Computed values

LiLuOS (space group P4/nmm) | r²SCAN | average electron effective mass: 0.39 m₀
Hg2Zn5S5Te2 (space group R3m) | HSE | average electron effective mass: 0.14 m₀
GaTaO4 (space group F-43m) | r²SCAN | average electron effective mass: 0.74 m₀
CaGaAlS4 (space group P4/nbm) | HLE16 | average electron effective mass: 0.43 m₀
In3P2As (space group P-4m2) | AM05 (remark: doubtful: the gap is so narrow that the bands may be inverted) | average electron effective mass: 0.02 m₀
K2MgGeSeS3 (space group Cm) | r²SCAN | average electron effective mass: 0.70 m₀
LiAgAl2Te4 (space group I-4) | r²SCAN | average electron effective mass: 0.21 m₀
Ca5Sb2OTe (space group P4/mmm) | GGA-PBEsol | average electron effective mass: 0.21 m₀
SrZnGeS4 (space group I-4) | vdW-DF-cx | average electron effective mass: 0.50 m₀
Na2SiGeH6 (space group Pm) | r²SCAN | average electron effective mass: 0.47 m₀
HgSnS (space group P3m1) | MS0 (remark: doubtful: the gap is so narrow that the bands may be inverted) | average electron effective mass: 0.25 m₀
Sr5AsP7 (space group Cm) | r²SCAN | average electron effective mass: 0.44 m₀
Li2GeI4 (space group C2/m) | PBEsol+D3 | average electron effective mass: 0.28 m₀
Ca2SnI6 (space group C2/m) | r²SCAN+rVV10 | average electron effective mass: 0.60 m₀
Lu2NbPO8 (space group P-42m) | GGA-PBEsol | average electron effective mass: 2.20 m₀
Sr2HfZr2O8 (space group C2/m) | GGA-PBEsol | average electron effective mass: 1.33 m₀
RbNaPH (space group P3m1) | r²SCAN | average electron effective mass: 0.31 m₀
SrAg2S2 (space group P-3m1) | GGA-PBEsol | average electron effective mass: 0.14 m₀
B3NP2 (space group Imm2) | v2-sregTM | average electron effective mass: 0.37 m₀
GaAl4Sb5 (space group I-4) | MN15-L (remark: doubtful) | average electron effective mass: 0.32 m₀
Cu2YGaS4 (space group I-4) | LDA | average electron effective mass: 0.27 m₀
Au2CdSiSeTe3 (space group Cm) | BEEF-vdW (remark: doubtful: the gap is so narrow that the bands may be inverted) | average electron effective mass: 0.08 m₀
Rb2AuCuTe2 (space group C2/m) | PBEsol+D3(BJ) | average electron effective mass: 0.25 m₀
ZnMoO4 (space group I4_1/a) | r²SCAN | average electron effective mass: 1.07 m₀
ScGaAlN3 (space group P3m1) | LDA | average electron effective mass: 0.45 m₀
Al7P4Sb3 (space group R3) | GGA-PBEsol | average electron effective mass: 0.31 m₀
Li2SnSe3 (space group Imm2) | LDA (remark: doubtful) | average electron effective mass: 0.21 m₀
ZnBe4S2Se3 (space group Imm2) | rVV10 | average electron effective mass: 0.46 m₀
LaY3O4Br2I2 (space group I4mm) | HSE06+D3(BJ) | average electron effective mass: 1.93 m₀
Sr2HfTe4 (space group Pbam) | GGA-PBEsol (remark: doubtful: the gap is so narrow that the bands may be inverted) | average electron effective mass: 0.36 m₀
Rb3AuI2 (space group Immm) | GGA-PBEsol | average electron effective mass: 0.70 m₀
Ca2AlBiO6 (space group R3) | MS-PBEl | average electron effective mass: 0.59 m₀